DFT results

Hf₆S₁₀TeSe, two-dimensional structure, in-plane strain: +1%, biaxial by HSE06 hybrid DFT → computed Eg (direct) 1.531 eV
Pt₄Tl₂Bi₃Br₃, two-dimensional structure, in the Pt₄Tl₂Bi₃I₃ lattice by r2SCAN meta-GGA (remark: doubtful) → CBM depth below vacuum 3.78 eV
boron nitride (BN), two-dimensional structure, in-plane strain: +2%, biaxial by Tersoff (force field) → ΔE vs. the undeformed cell 23.18 meV atom⁻¹, mean in-plane 2D stress (positive = tensile) 6.554 N/m
NiZnSn4 (I4/mcm) by DFT (PBE) → ΔEf 0.00 eV atom⁻¹
MnCoGa₂ (I4/mmm, no. 139), uniaxial strain ε = -1.5% along [001] by DFT (PBE) → N(E) within ~0.4 eV of EF 0.686 states/eV per atom, maximum atom-resolved spin moment 2.623 μ_B
HfPtSe4 (P-3m1) by LAK → computed Eg (direct) 1.244 eV
MgGe₂O₅ (P-1, no. 2) by HSE06@PBE → computed Eg (direct) 4.646 eV
KScZr2O6 (P4/mmm) by PW91 (remark: doubtful: it includes the strain energy of another functional's geometry) → ΔEf -2.93 eV atom⁻¹